Computed values

Task: estimate the PET-MAD-S 1.6 (machine-learned potential) result for monoclinic Zr2NbV2Re (C2/m, No. 12).
Answer: shear modulus (Hill average) 56.81 GPa and Young's modulus (Hill average) 149.9 GPa